| Crystal | System | Method | Remark | Result |
|---|---|---|---|---|
| c-CH(O)CH₂CH₂CHCHCH₂CH₂CH/Ir(100) | - | r2SCAN+rVV10//rev-vdW-DF2 | the same calculation in rev-vdW-DF2 missed its lab check; some starts fell apart, so it may be short-lived | E_f [H₂O(g)/CH₄(g)/H₂(g) reference] 6.61 eV |
| amorphous indium gallium oxide with an atomic In:Ga ratio of 3:1 | O atom (bonded to 3 In and 1 Ga; 2.56 Å from the defect) at interstitial H (charge -1; as H on metal; nearest metals In at 1.8 Å, In at 1.9 Å, In at 2.9 Å, In at 3.2 Å and In at 3.3 Å) | HSE06 on r2SCAN geometries | such values missed their lab check; a learned potential made the glass; usually not the lowest form at this charge | ¹⁷O quadrupole coupling C_Q (eQV_zz/h) 2.89 MHz |
| V_O–S complex near the a-SiO₂/a-InGaZnO₄ interface | distance from interface 2 into the amorphous InGaZnO₄: 0.7 Å | DFT-r2SCAN | one site in one model; shallow levels aren't counted | lowest-formation-energy charge state with the Fermi level at the valence band edge of amorphous InGaZnO₄ 2 e; q(EF = E_CBM), a-InGaZnO₄ 0.00 e |
| O_i near the SiO₂/Si₃N₄ interface | on the amorphous SiO₂ side of interface 1 at 5.8 Å, 1 O + 1 Si neighbours in the 0 state and 2 Si in the -2 state | HISS | one site in one model; one charge is only metastable; the defect moves or rebonds away from this site; its depth differs with its charge; the same calculation in HSE06 missed its lab check | -1/-2 trap level above the valence band edge of amorphous Si₃N₄ -0.02 eV |
| V_O–2H complex near the interface of the HfO₂/SiO₂ stack with Si₀.₇₅Ge₀.₂₅(001) strained to Si | 2.8 Å from SiO₂/Si₀.₇₅Ge₀.₂₅ interface 1 on the upper (001) face of Si₀.₇₅Ge₀.₂₅, within the amorphous SiO₂ | DFT-r2SCAN | one site in one model; not checked against measurements | ΔE_rxn for passivation at EF = (EC + EV)/2 of Si₀.₇₅Ge₀.₂₅ (molecular H₂ reservoir, negative = exothermic) -2.34 eV |
| short-circuited IrO₂(100)/ZrO₂(001)/IrO₂(100) capacitor with O-terminated electrodes and monoclinic P21/c ZrO₂ | 8 cation planes thick, clamped to the polar phase's lattice, twofold axis a along the polar phase's long axis, rutile IrO2 strained to fit the film, single domain, at the wider of its two interfaces | r2SCAN+rVV10 | not checked against measurements; an electrode reconstructed; the film reconstructed here | number of contacts from film O to electrode Ir, normalized by interface area 7.5 per nm²; minimum distance between O in the film and Ir in the electrode 1.95 Å; avg. contact length, film O to electrode Ir 2.04 Å; number of contacts from film Zr to electrode O, normalized by interface area 10.0 per nm²; minimum distance between Zr in the film and O in the electrode 2.08 Å; avg. contact length, film Zr to electrode O 2.29 Å |
| NH₂ adsorbed on the clean GaP(110) surface | adsorbed without dissociation, 0.80/nm² | HSE06-D3//r2SCAN+rVV10 | the same calculation in r2SCAN+rVV10 missed its lab check | energy of adsorption, negative when adsorption is favorable -1.70 eV |
| O-deficient, Lu-doped monoclinic HfO₂ (P21/c), 6.25% of cation sites holding Lu and 1.56% of O sites empty for charge neutrality | Hf₃₀Lu₂O₆₃ SQS supercell, one configuration, matched to the polar phase's (111) plane at +2% biaxial strain, own lowest-energy orientation | r2SCAN+rVV10 | - | cell volume divided by the number of cation sites 33.41 Å³; half the trace of the in-plane stress tensor (tensile positive) -2.6 GPa |